DFT results

r²SCAN+rVV10 predicts that La8Ir3PdTe4 (space group R-3m) has an optical dielectric constant (real part, 633 nm) of 11 and an absorptive part ε2 of the complex permittivity for 633 nm light of 5.4.

r2SCAN gives Pd6CuAl5 (space group Immm, #71) an optical dielectric constant (real part, 633 nm) of -7.9 and an absorptive part ε2 of the complex permittivity for 633 nm light of 3.9.